Calculated properties

1. Pt₂B (P4₂/mnm), (1 0 0) slab: DFT (r2SCAN) work function 5.1 eV
2. WAlC2 (P63/mmc), (10-12) surface: DFT (r2SCAN) work function 4.4 eV
3. Fe2CoNi (P2/m), (001) surface: DFT (r2SCAN) work function 4.8 eV
4. Rh₂Ga₉ (I4/m), (0 0 1) slab: DFT (r2SCAN) work function 4.4 eV
5. GeSb₂ (P3̄m1), (011̄3) slab: r2SCAN+rVV10 work function 4.5 eV
6. C49 TiSi2 (Cmcm), (131) surface: r2SCAN+rVV10 work function 4.5 eV [measured: TiSi2 (Fddd): work function 3.95 eV]
7. Ge₂Se₃ (R3̄m), (0001) slab: r2SCAN+rVV10 work function 5.1 eV
8. Sc₄ZrP₅ (Immm), (0 1 0) slab: DFT (r2SCAN) work function 4.0 eV